r2SCAN50 run on Ga8P5As3 (P1), P_As× defect (site 2 of 3), 32-site supercell finished: calculated maximum gap around the Fermi energy = 4.062 eV, calculated electronic gap between occupied and empty levels = 4.062 eV
DFT-HSE06 run on Li2CuSn2, slab model of the (001) surface, approx. thickness 10 Å, Zn instead of the outermost Li finished: work function = 4.4 eV
DFT-r2SCAN run on MgCd2Hf3N6 (P31m) finished: hole eff. mass (directional harmonic avg.) = 0.456 m0, ΔH_mix relative to MgHfN2 (P3m1) and CdHfN2 (P3m1) = 1.566 meV/atom
WC run on PdNiCu4 (P4/mmm), (110) slab, 9.4 Å thick layer finished: work function = 4.7 eV
DFT-HSE06 run on cadmium silicon phosphide chalcopyrite finished: calculated maximum gap around the Fermi energy = 1.984 eV, calculated electronic gap between occupied and empty levels = 1.984 eV; vs experiment: band gap 2.2 eV
DFT-r2SCAN run on PdGaO2 (R-3m), (11-20) slab, 5.9 Å thick layer finished: E_vac − E_CBM = 4.8 eV
DFT-HSE06 run on Ba2CdSe2F2 (P-4m2) finished: calculated maximum gap around the Fermi energy = 2.883 eV, calculated electronic gap between occupied and empty levels = 2.883 eV
MVS run on LaSnSe (I4/mmm), Se_Sn× defect, 30-site supercell finished: N(E) within ~0.4 eV of E_F = 0.354 states/eV per atom